Computed values

Calculations on a dangling bond of N3≡Si• type near the Si$_3$N$_4$ interface with both polar faces of GaN (5.1 Å into the amorphous Si3N4 from interface 2, the N face, (000-1), of GaN against Si3N4, total charge 0, reaction: among the atoms of Si-H + NH3, a step that breaks Si-H, Si-H and N-H and forms Si-H, Si-H and H-N) with HSE (remark: one path at one site in one model; a more direct path may be much lower; not checked against measurements) yield an E$_{TS}$ − [E(neutral passivated site) + E(NH$_3$, gas)] of 2.58 eV.